First-principles data

Q: What does HSE06 give for ScV2Ga4 (I4/mmm)?
A: The density of electronic states g(E) within roughly 0.2 eV on either side of the Fermi level is 0.321 states/eV per atom.

Q: What does HSE06 give for TaPt8 (I4/mmm) (+1.6% uniaxial strain along [100])?
A: The density of electronic states g(E) within roughly 0.2 eV on either side of the Fermi level is 0.634 states/eV per atom, the elastic strain energy is 2.359 meV/atom and the uniaxial stress (+ tensile, − compressive) is 2.998 GPa.